Task: estimate the optB88-vdW result for a (010)-oriented BiCuS2 surface [No. 43] (9.7-Å-thick slab) (remark: doubtful: the cells may differ in a second way, such as a distortion that only some of them made, so their differences needn't come from the stated change).
Answer: ionization energy 4.83 eV

Q: What does revTPSS give for a (11-20)-oriented 2H-AlP surface (11.6-Å-thick slab)?
A: The ionization energy is 5.79 eV.

Q: What does r²SCAN+D3(BJ)-ATM give for the (010) surface of BaCaC2O6 [P21/m] (10.4 Å film)?
A: The ionization energy is 6.28 eV.

Q: What does PBEsol+SOC give for a (010)-oriented Br3FeTl surface [No. 62] (3.8-Å-thick slab)?
A: The ionization energy is 4.80 eV.

Task: estimate the hybrid DFT (HSE06) result for a (110)-oriented Ba2Nb2O7 surface [No. 12] (6.2-Å-thick slab).
Answer: ionization energy 7.04 eV

Q: What does HSE12s+SOC give for a (010)-oriented In2O8SnTe surface [No. 65] (3.5-Å-thick slab)?
A: The ionization energy is 7.75 eV.

When ZnO (P63mc) is measured, the ionisation energy is 7.4 eV.
Task: estimate the DFT (r2SCAN) result for the (001) surface of ZnO [Pnma] (5.2 Å film).
Answer: ionization energy 5.44 eV

Q: What does hybrid DFT (HSE06) give for a (010)-oriented AgGaO2 surface [No. 33] (10.6-Å-thick slab)?
A: The ionization energy is 6.83 eV.

Q: What does optB88-vdW give for a (010)-oriented Fe2O7P2 surface [No. 12] (12.0-Å-thick slab)?
A: The ionization energy is 4.48 eV.

Task: estimate the hybrid DFT (HSE06) result for the (100) surface of BeHg2Te3 [Cmc21] (13.1 Å film).
Answer: ionization energy 5.42 eV

Q: What does rVV10 give for a (11-20)-oriented Cl2IK3 surface [No. 164] (11.4-Å-thick slab)?
A: The ionization energy is 5.30 eV.

Task: estimate the DFT (r2SCAN) result for a (11-20)-oriented RbS2Sc surface [No. 166] (9.5-Å-thick slab).
Answer: ionization energy 4.39 eV

Q: What does hybrid DFT (HSE06) give for a (001) film of GaBr2 (about 10 Å thick, with Cl for the outermost Br)?
A: The ionization energy is 7.47 eV.

Q: What does HSE12 give for a sheet of PdS6Ti2 [No. 2] (number of layers: 1)?
A: The ionization energy is 6.36 eV.

Task: estimate the SCAN+rVV10 result for a sheet of Br6CaTh [No. 51] (2-layer slab) (remark: doubtful: the cell may not be fully relaxed).
Answer: ionization energy 6.79 eV

Q: What does DFT (r2SCAN) give for the (100) surface of MgPb2SSe2 [Imm2] (10.2 Å film)?
A: The ionization energy is 4.19 eV.

Q: What does DFT (PBEsol) give for a (110)-oriented CuScSeSrTe2 surface [No. 63] (11.9-Å-thick slab)?
A: The ionization energy is 4.59 eV.

Task: estimate the vdW-DF-C09 result for the (010) surface of YWN3 [Ama2] (7.2 Å film).
Answer: ionization energy 4.59 eV

Task: estimate the r²SCAN+rVV10 result for the (001) surface of Fe2GeO5 [Cmcm] (14.2 Å film).
Answer: ionization energy 6.47 eV

Q: What does DFT (PBEsol) give for a (110) film of Cd2ZnSe3 (about 8 Å thick ({21-30} on the underlying hexagonal axes))?
A: The ionization energy is 5.81 eV.

Task: estimate the HISS+SOC result for the (100) surface of Na2TlPO4 [I-42m] (14.1 Å film).
Answer: ionization energy 6.84 eV

Q: What does r²SCAN+D3(BJ)-ATM give for a sheet of I4InLiO12 [No. 2] (2-layer slab)?
A: The ionization energy is 7.22 eV.

Task: estimate the AM05 result for the (11-20) surface of TaAlN2 [P3m1] (6.2 Å film).
Answer: ionization energy 3.56 eV

Q: What does DFT (PBEsol) give for a (100)-oriented Hf2N2Se surface [No. 71] (7.1-Å-thick slab)?
A: The ionization energy is 4.14 eV.

Q: What does DFT-LDA give for S substituting for Te (3-fold site) in a sheet of Sb2Te3 (1 in 36)?
A: The ionization energy is 5.18 eV.

Q: What does rVV10 give for a sheet of Sb5ScSe3Te6 [No. 8] (number of layers: 1) (remark: doubtful)?
A: The ionization energy is 5.36 eV.

Task: estimate the SCAN result for a (001)-oriented HNSr surface [No. 63] (13.6-Å-thick slab).
Answer: ionization energy 2.76 eV

Task: estimate the hybrid DFT (HSE06) result for a (010)-oriented Ag2Cr2MnS6 surface [No. 12] (10.2-Å-thick slab).
Answer: ionization energy 5.79 eV

Task: estimate the revTPSS result for a (100)-oriented GeO2 surface [No. 62] (9.7-Å-thick slab).
Answer: ionization energy 6.99 eV

Q: What does HISS give for a neutral hafnium-site vacancy in a sheet of BrHHfSe (supercell size: 36 atoms) (remark: doubtful)?
A: The ionization energy is 6.88 eV.

Q: What does HSE12 give for a sheet of Ge4SSeTe2 (remark: doubtful)?
A: The ionization energy is 4.40 eV.

Q: What does DFT-LDA give for a (010)-oriented HfO4Zn2 surface [No. 55] (9.6-Å-thick slab)?
A: The ionization energy is 6.27 eV.